With r²SCAN, we obtain for Rb2Li2Cd2Se3S in C2 a lowest optical-branch frequency at the BZ center (negative for an imaginary mode) of 48.27 cm⁻¹, an ε<sub>∞</sub> (isotropic average) of 4.469 and a polarization-averaged long-wavelength refractive index of 2.114.

With r²SCAN, we obtain for tetragonal zinc tin diphosphide (ZnSnP<sub>2</sub>) in P-4m2 (+2% biaxial strain in the (001) plane) a total energy per atom referenced to zero strain of 6.285 meV per atom and a mean in-plane normal stress in the tension-positive convention of 2.231 GPa.

With SevenNet-0 (machine-learned potential), we obtain for tetragonal AgBaNaSe<sub>4</sub>V in I-4 a volume of 28.7 Å^3/atom.

Calculations on tetragonal AlKO<sub>4</sub>Si in I-4 (+3.6% biaxial strain in the (110) plane, other dimensions held) with HISS yield a calculated VBM–CBM gap of 6.89 eV.

With HSE, we obtain for tetragonal Ba<sub>3</sub>S<sub>7</sub>Ti<sub>2</sub> in I4/mmm (at 2 GPa) a volume of 23.3 Å^3/atom.

With HSE, we obtain for tetragonal AgAlZr<sub>2</sub> in P4/mmm (+1% uniaxial strain along [110]) a calculated VBM–CBM gap of 0.00 eV.

With rMS-RPBEl, we obtain for tetragonal PtSiSrZn<sub>2</sub> in I4mm (remark: doubtful: it includes the strain energy of another functional's geometry) a formation energy of -0.49 eV atom⁻¹.

Calculations on LuAgOS in Cmme with r²SCAN yield a formation energy of -2.12 eV atom⁻¹.

Calculations on rhombohedral CdMgS<sub>2</sub> in R3m (+1% uniaxial strain along [0001], other dimensions held) with r²SCAN yield an average nearest-neighbor distance ⟨d<sub>NN</sub>⟩ of 2.481 angstrom, a shortest center-to-vertex distance in the Mg coordination polyhedron of 2.454 angstrom and a longest center-to-vertex distance in the Mg coordination polyhedron of 2.476 angstrom.

Calculations on MgScAu2Si2 in P-6m2 with PET-OMAD-S (machine-learned potential) yield a K<sub>0</sub> of 104 GPa.

Calculations on Zr2TaC2N in I4/mmm with r²SCAN yield a c-axis resistivity scaling figure of merit (ρ<sub>0λ</sub>) of 11.02 10⁻¹⁶ Ω m².

Calculations on delafossite copper indium oxide in R-3m (+1.5% uniaxial strain along [11-20]) with GGA-PBEsol yield a calculated E<sub>g</sub>^dir of 0.684 eV.

With HSE, we obtain for cubic BaO<sub>4</sub>Sr<sub>3</sub> in Pm-3m (+2% biaxial strain in the (001) plane, other dimensions held) a lowest optical-branch frequency at the BZ center (negative for an imaginary mode) of 73.39 cm⁻¹.

Calculations on trigonal Al<sub>3</sub>As<sub>2</sub>GaN<sub>2</sub> in P3m1 with PET-OMAD-S (machine-learned potential) yield a volume of 16.2 Å^3/atom.

With optB88-vdW, we obtain for Cu3Ag3Al2 in P-62m a N(E) within ~0.2 eV of E<sub>F</sub> of 0.225 states/eV per atom.

Calculations on monoclinic RuTaW<sub>2</sub> in C2/m with HSE yield a N(E) within ~0.2 eV of E<sub>F</sub> of 0.554 states/eV per atom and an average Fermi velocity of 5.730 10⁵ m/s.

With r²SCAN, we obtain for tetragonal AsBaPt<sub>2</sub> in I-42d (-2% uniaxial strain along [110]) a volume of 27.5 Å^3/atom.

Calculations on LuTiSbO6 in P312 (on the lattice of LuHfSbO6) with HSE yield a calculated VBM–CBM gap of 4.11 eV.

Calculations on trigonal CsKNaSb in P-3m1 (-3% uniaxial strain along [11-20]) with HSE yield a lattice constant a of 5.688 angstrom, a lattice parameter c of 12.13 angstrom, a mass per unit volume of 3.156 g cm⁻³, an average nearest-neighbor distance ⟨d<sub>NN</sub>⟩ of 3.480 angstrom, a shortest center-to-vertex distance in the Cs coordination polyhedron of 3.850 angstrom and a longest center-to-vertex distance in the Cs coordination polyhedron of 4.527 angstrom.

Calculations on monoclinic Al<sub>3</sub>AsPSb in Cm with SevenNet-0 (machine-learned potential) yield a volume of 24.3 Å^3/atom.

With GGA-PBEsol, we obtain for trigonal Ga<sub>2</sub>LuPt<sub>2</sub>Sr in P-3m1 (remark: without LO-TO splitting) an ω<sub>max</sub>(Γ) of 206 cm⁻¹.

With r²SCAN, we obtain for tetragonal BaN<sub>4</sub>Si<sub>2</sub>Zn in I-4 a volume of 12.7 Å^3/atom.

Calculations on FeTaO4 in I-4m2 (-1.2% biaxial strain in the (001) plane) with GGA-PBEsol yield a highest Gamma-point phonon wavenumber of the calculated cell of 958.2 cm⁻¹, a total energy per atom referenced to zero strain of 3.346 meV per atom and a mean in-plane normal stress in the tension-positive convention of -3.654 GPa.

Calculations on trigonal Mo<sub>3</sub>Se<sub>4</sub>Te<sub>4</sub>W in P3m1 with SevenNet-l3i5+D3(BJ) (machine-learned potential) (remark: without LO-TO splitting) yield an ω<sub>max</sub>(Γ) of 327 cm⁻¹.

With HSE, we obtain for hexagonal AsN<sub>2</sub>SbZr<sub>4</sub> in P-6m2 a calculated VBM–CBM gap of 0.00 eV.

With GGA-PBEsol, we obtain for NaCl-type gallium monophosphide a N(E) within ~0.2 eV of E<sub>F</sub> of 0.531 states/eV per atom, an average Fermi velocity of 8.355 10⁵ m/s and an energy difference ΔE with respect to the zincblende phase of 347.3 meV per atom.

Calculations on tetragonal Pt<sub>2</sub>RhSn in P4/mmm with GGA-PBEsol (remark: without LO-TO splitting) yield an ω<sub>max</sub>(Γ) of 203 cm⁻¹.

With SCAN, we obtain for hexagonal AlHPRb in P6<sub>3</sub>mc (-1.5% biaxial strain in the (0001) plane) a calculated E<sub>g</sub>^dir of 2.976 eV.

Calculations on MgBeSe2 in I-42d with r2SCAN+D3(BJ)-ATM yield a formation energy of -1.16 eV atom⁻¹.

Calculations on tetragonal yttrium orthoniobate in I4<sub>1</sub>/a (+1.6% biaxial strain in the (001) plane) with HSE yield a calculated E<sub>g</sub>^dir of 5.542 eV. Experimentally, unstrained YNbO4 (C2/c) has an optical gap of 4.4 eV (luminescence excitation spectrum).

Calculations on rhombohedral Sb<sub>2</sub>TeZn in R3m with r2SCAN0 yield a calculated VBM–CBM gap of 0.79 eV.

With PET-OMAD-S (machine-learned potential), we obtain for B1 hafnium(III) nitride (+5.4% shear strain between [110] and [001]) a lowest optical-branch frequency at the BZ center (negative for an imaginary mode) of 495.7 cm⁻¹.